Compound & Symmetry & System & Theory & Remark & Surface energy [J/m2] \\
\hline
Mg$_{6}$NSi$_{2}$ & Fm-3m, no. 225 & (111) facet, 9.8 Å film & r²SCAN+rVV10 & doubtful: it includes the strain energy of another functional's geometry & 0.91 \\
PdPtZr$_{6}$ & I4/mmm, no. 139 & (100) facet, 11.7 Å film & MACE-MPA-0 (machine-learned potential) & - & 1.45 \\
FeN2 & Pnnm & (010) surface, 6.8 Å film & DFT-PBEsol & - & 2.10 \\
RhCo2 & P4/nmm & (101) surface, 10.0 Å film & DFT-HSE06 & doubtful: it includes the strain energy of another functional's geometry & 2.08 \\
CuIrSrZn & R3m, no. 160 & (11-20) facet, 10.7 Å film & DFT-HSE06 & doubtful: it includes the strain energy of another functional's geometry & 1.02 \\
Cd$_{4}$S$_{4}$TeZn & Imm2, no. 44 & (100) facet, 8.3 Å film & DFT-PBEsol & - & 0.36 \\
Co$_{6}$Pd & I4/mmm, no. 139 & (100) facet, 6.3 Å film & r²SCAN+rVV10 & doubtful: it includes the strain energy of another functional's geometry & 2.75 \\
V$_{9}$W & P2$_{1}$/m, no. 11 & (010) facet, 6.3 Å film & DFT-r2SCAN & - & 2.78 \\
Mg$_{3}$PdZn & C2/m, no. 12 & (110) facet, 8.7 Å film & DFT-HSE06 & doubtful: it includes the strain energy of another functional's geometry & 0.89 \\
CoNiZr$_{2}$ & P2$_{1}$/m, no. 11 & (010) facet, 6.0 Å film & EAM (force field) & - & 1.98 \\
N$_{2}$ScZr & R-3m, no. 166 & (11-20) facet, 4.8 Å film & DFT-PBEsol & - & 3.15 \\
lanthanum vanadate & I4$_{1}$/a, no. 88 & (001) facet, 14.8 Å film & MACE-MPA-0 (machine-learned potential) & - & 0.69 \\
Al$_{3}$Sr$_{2}$Zn & Cm, no. 8 & (010) facet, 7.0 Å film & DFT-HSE06 & doubtful: it includes the strain energy of another functional's geometry & 0.88 \\
C$_{6}$TaV$_{5}$ & C2/m, no. 12 & (010) facet, 4.4 Å film & DFT-r2SCAN & - & 3.36 \\
GaScY & Pnma, no. 62 & (001) facet, 8.2 Å film & DFT-PBEsol & - & 1.27 \\
Hf$_{2}$N$_{4}$Zr$_{3}$ & P-3m1, no. 164 & (10-10) facet, 8.3 Å film & SevenNet-l3i5 (machine-learned potential) & - & 1.93 \\